{"formula": "As3 Mo3 Rb2", "sg": "No. 187", "case": "neutral molybdenum antisite on the arsenic site (site 1 of 2), 32-atom simulation cell", "xc": "DFT (PBEsol)", "N(E) within ~0.4 eV of EF [states/eV per atom]": 0.432}
{"formula": "Cu3 Na1 S2 Te2 Zr1", "sg": "No. 35", "xc": "DFT-LDA", "harmonic mean of the directional hole effective masses [mₑ]": 0.420}